{"compound": "W2LaSi2C", "space_group": "P4/mmm, #123", "method": "HSE", "density of electronic states g(E) within roughly 0.2 eV on either side of the Fermi level [states/eV per atom]": 0.260}
{"compound": "Mn3Fe5", "space_group": "I4/mmm, #139", "method": "MACE-MPA-0 (machine-learned potential)", "remark": "without LO-TO splitting", "highest optical phonon frequency at Γ [cm^-1]": 216}